the reaction H2* + F* → HF* + H* on Ru/Si-terminated CsCl-type RuSi(110) precovered with 15.4 F per nm², 0.97 nm² cell by rev-vdW-DF2 (remark: this method missed its lab check on clean surfaces' barriers; the layer has a lower arrangement that the search missed; the surface itself rearranges; the layer rearranges into a lower form than its reference; the search may have missed a lower arrangement of the layer; may include a further rebuilding of the surface; the layer is metastable) → change in transition-state energy from the clean surface, with both energies relative to the gas 0.90 eV
wurtzite AlN [P63mc], Os on Al's site, charge +2, spin 1/2, about Cs symmetry, nucleus: Al with 4 N at 1.86 to 1.95 Å, 3.24 Å from the atom with the most spin, mean of 2 alike by r2SCAN on HSE06 geometries → ²⁷Al CQ 6.75 MHz, local spin population from Voronoi analysis 0.004 electrons
indium gallium oxide (amorphous, 1 In per 5 Ga), Ga atom (bonded to 4 O; 3.69 Å from the defect) at an O vacancy holding one H (charge -1; as H on metal; the missing O was bonded to 3 Ga; nearest metals Ga at 1.6 Å, Ga at 1.8 Å, Ga at 2.5 Å, Ga at 3.4 Å and Ga at 3.6 Å) by LAK on r2SCAN geometries (remark: such values missed their lab check; a learned potential made the glass; metals trap two of the electrons, and in HSE06 such forms are almost never as stable as charge +1; the sign means little, as η is near 1) → ⁷¹Ga quadrupolar coupling constant C_Q -15.7 MHz
Ti on Al's site in a stack of amorphous Al2O3 between Mo(110) electrodes with 6.2 more O per nm², 9.4 Å from the electrode's outer plane at interface 2, in the amorphous Al2O3, at a site bonded to 4 O, 8.9×10¹³ per cm² by hybrid DFT (HSE06) (remark: one site in one model; a hybrid's energy for a metal is a doubtful reference; not checked against measurements) → formation energy at the electrode's Fermi level (against hcp Ti and fcc Al) 0.66 eV
the reaction BHF* → BH* + F* on Ir(100) by harmonic transition-state theory on r2SCAN+rVV10//rev-vdW-DF2 (remark: the same calculation in rev-vdW-DF2 missed its lab check on barriers) → log10 k_fwd (s⁻¹) at 200 °C 5.3, log10 k_fwd (s⁻¹) at 300 °C 6.4, log10 k_fwd (s⁻¹) at 400 °C 7.2, lg(k_rev/s⁻¹) at 300 °C, site-normalised, unit coverages 5.1
gas-phase oxidative addition NbHCp2 + Si2H6 → NbH(SiH3)2Cp2 by PW6B95-D3(BJ) on a saddle from the learned potential OrbMol-v2 (remark: not checked against measurements; DFT didn't confirm this saddle) → electronic energy of the transition state with respect to the separated reactants, triplet pathway 67.1 kJ mol⁻¹
the reaction SiH2I2* → SiHI2* + H* on Si-terminated IrSi(011) (axes b < a < c) precovered with 7.6 Si per nm², 1.57 nm² cell by rev-vdW-DF2 (remark: this method missed its lab check on clean surfaces' barriers; it binds differently on the clean surface) → change in transition-state energy from the clean surface, with both energies relative to the gas 0.26 eV
α-Al2O3, C-for-Al substitution complexed with a Ge-for-Al substitution, charge +1, spin 1/2, about C3 symmetry, nucleus: Al with 6 O at 1.82 to 2.16 Å, 2.99 Å from the atom with the most spin, mean of 3 alike by PBEsol on HSE06 geometries (remark: the isotropic part lacks core polarization) → isotropic component of the aluminum-27 hyperfine interaction 7.60 MHz, ²⁷Al dipolar hyperfine coupling b (A∥ = a_iso + 2b) 1.28 MHz
InP, N-for-P substitution complexed with a P vacancy defect, charge 0, spin 1/2, about C1 symmetry, nucleus: In with 1 N at 2.25 Å and 2 P at 2.64 Å, with the most spin by PBEsol on HSE06 geometries (remark: this charge is never the stable one) → local spin population from Voronoi analysis 0.284 electrons
gaseous La(NH2)(NEtMe)2, name: amidobis(ethylmethylamido)lanthanum by ωB97X-D3(BJ) → energy of zero-point vibrations 6.625 eV
indium gallium oxide (amorphous, 3 In per 1 Ga), In atom (bonded to 5 O and 1 H; to 6 O without the defect; 2.01 Å from the defect) at an O vacancy holding one H (charge -1; as H on metal; the missing O was bonded to 4 In; nearest metals In at 2.0 Å, In at 2.3 Å, In at 2.3 Å, In at 2.3 Å and In at 3.6 Å) by DFT (r2SCAN) (remark: not checked against measurements; a learned potential made the glass; it may ionize in a larger cell; metals trap two of the electrons, and in HSE06 such forms are almost never as stable as charge +1; without the cell's charged background, about 0.2 eV higher per unit of positive charge; with the core hole its sign may differ) → ΔEB(In 1s, initial state) with respect to the pristine-film In average 0.32 eV, initial-state indium 1s core-electron binding energy minus that of the same atom without the defect 0.24 eV
hexagonal La2O3 [P-3m1, #164], Hf-for-La substitution complexed with an O vacancy defect, charge 0, spin 1/2, on the O site with 4 La at a mean 2.39 Å, about Cs symmetry, nucleus: La with 7 O at 2.36 to 2.69 Å, 3.9 Å from the atom with the most spin, mean of 2 alike by PBEsol on HSE06 geometries (remark: hardly checked against measurements for such a metal; this charge is never the stable one; the orbital term is left out, and may be large; the isotropic part lacks core polarization) → A_iso(¹³⁹La) 6.61 MHz, anisotropic ¹³⁹La hyperfine coupling constant b (A∥ = a + 2b) 0.43 MHz
amorphous In-Ga-Zn oxide (In:Ga:Zn = 2:1:2), O atom (bonded to 1 In, 1 Ga and 1 Zn at 1.84 to 2.17 Å), defect-free, quenched sample 6 by r2SCAN with semicore states (remark: such values missed their lab check; a learned potential made the glass) → oxygen-17 quadrupolar coupling C_Q 4.72 MHz
Sb2Te3, recoiling Te atom, tetradymite structure, bonded to 6 Sb, 140-atom cell at 0 K, at r2SCAN+rVV10's lattice, kicked along [0.61 -1 0.39 -0.08], 37° from pointing at a bonded neighbour, on a line that passes 1.6 Å from the Te atom 4.0 Å ahead, one trajectory after a recoil of 20.6 eV by r2SCAN molecular dynamics → number of displaced atoms remaining (interstitial, off-site or antisite) 2, number of atoms relocated to another lattice site of their own species 0.00, final displacement of the primary knock-on atom 0.1 Å
amorphous In-Ga oxide (In:Ga = 1:1), Ga atom (bonded to 4 O at 1.81 to 1.86 Å), defect-free, quenched sample 8 by LAK on r2SCAN geometries (remark: such values missed their lab check; a learned potential made the glass) → ⁷¹Ga quadrupolar coupling constant C_Q 16.4 MHz
bare Rh(111), band of the symmetric C-H stretch of CH3 bonded to Al (one mode per cell) at the reacting site before the step Cl* + AlMe2* → AlMe2Cl (earlier: AlMe2Cl monomer dissociates at its bond to Cl), 1.0 nm² cell by r2SCAN+rVV10 → average length of the bonds undergoing the stretching vibration 1.094 Å, Cartesian interatomic force constant along the bond 30.1 eV/Å²
rutile GeO2 [P42/mnm], N on O's site next to a vacancy of O, charge 0, spin 1/2, about C2v symmetry, nucleus: O with 3 Ge at 1.87 to 1.93 Å, 1.87 Å from the atom with the most spin, mean of 4 alike by DD-PBE0 on HSE06 geometries (remark: this charge is never the stable one) → isotropic hyperfine interaction with the oxygen-17 nucleus -43.1 MHz, anisotropic ¹⁷O hyperfine coupling constant b (A∥ = a + 2b) -5.73 MHz, electric quadrupole interaction constant eQV_zz/h of O-17 7.72 MHz, local spin population from Voronoi analysis 0.043 electrons
clean (-111) facet of m-HfO2, band of the symmetric Si-C stretch of CH3 bonded to Si (one mode per cell) at the reacting site after the step SiMe2(NMe2)2 → SiMe2(NMe2)* + NMe2*, cell area 1.3 nm² by DFT (PBEsol) (remark: not checked against measurements; the product may have lower forms) → IR intensity per cell with the field normal to the surface 1.0 km/mol
the aqueous cleavage of the Si-O bond of Si(NH2)(OH)2-OSiH3 (a cluster model of silicon oxynitride) by two HF, 3 further explicit waters, etchant at 1 mol/L, its parts already together, associative path by PBE0-D3(BJ)/SMD//B3LYP-D4 (remark: this method missed its lab check) → ΔG(INT3, adduct) vs. separated reactants at 25 °C -14.5 kJ mol⁻¹, ΔG(isolated reactants → Si–O cleavage TS4) at 25 °C -4.1 kJ mol⁻¹, ΔG of the product complex vs. separated reactants (25 °C) -50.2 kJ mol⁻¹
N at the O site near the GaN(0001) interface with Al2O3 on top, 4.7 Å into amorphous Al2O3 from interface 1 (Ga face, (0001), of GaN), site bonded to 3 Al by TASK (remark: one site in one model; the same calculation in HSE06 missed its lab check) → effective correlation energy U for defect charge q = 0 0.88 eV
gallium zinc oxide (amorphous, 2 Ga per 1 Zn), O atom (neighbours Ga at 1.82 Å (which has 4 O), Ga at 1.94 Å (4 O), Ga at 1.95 Å (4 O); 1.69 Å from the defect) at an O vacancy (charge +2; the missing O was bonded to 2 Ga and 1 Zn; nearest metals Ga at 1.9 Å, Ga at 2.1 Å, Zn at 2.5 Å, Ga at 3.4 Å and Ga at 3.5 Å) by r2SCAN with a full core hole (remark: such values missed their lab check; a learned potential made the glass) → defect-induced shift of the same atom's O K-edge onset 0.66 eV, O K-edge absorption centroid shift relative to the same atom without the defect -0.68 eV
amorphous SiO2 with 4.1 OH per nm², reaction O-H* + O-Sb(NMe2)2* → (O)2Sb(NMe2)* + HNMe2 (later ligand exchange; following O-H* + Sb(NMe2)3 → O-Sb(NMe2)2* + HNMe2; the grafted Sb is bonded to one O of the surface), 1.45 nm² cell by transition-state theory on r2SCAN+rVV10 (remark: this method missed its lab check on barriers; may be largely strain; one patch of a glass that a learned potential made; the products lie above the transition state) → decadic logarithm of the kinetic constant for passing over the barrier, k in s⁻¹, at 100 °C 10.0, decadic logarithm of the kinetic constant for passing over the barrier, k in s⁻¹, at 200 °C 10.5, decadic logarithm of the kinetic constant for passing over the barrier, k in s⁻¹, at 300 °C 10.8, decadic logarithm of the kinetic constant for passing over the barrier, k in s⁻¹, at 400 °C 11.0
WC [P-6m2, #187], vacancy-assisted Be migration, substitutional on the C site, paired with V_C by DFT (r2SCAN) (remark: not checked against measurements) → solute–vacancy binding energy (positive = attractive) 0.36 eV
aqueous conversion of [Sb(H3SiO4)2(OH)(H2O)] (seesaw, singlet, ligand bound by 2 O, protonated at O ×6) to [Sb(H3SiO4)2(OH)] (trigonal pyramidal, singlet, ligand bound by 2 O, protonated at O ×6), balanced by liquid water; ligand, in any protonation state: silicate by ωB97M-V/SMD//B3LYP-D4 with no outer waters (remark: not checked against measurements) → change in standard Gibbs free energy at 25 °C -3.0 kJ mol⁻¹